First-principles data

## GaEt3 adsorbed on fluorinated bixbyite In2O3(111), with 3.4 bridging F per nm², coverage 0.56 per nm², intact
r²SCAN+rVV10 results
remark: at best metastable, as a reacted form is lower in r2SCAN+rVV10
shortest Ga-O bond length between adsorbate and surface: 2.05 Å
largest Δr(Ga–C) upon adsorption: 0.159 Å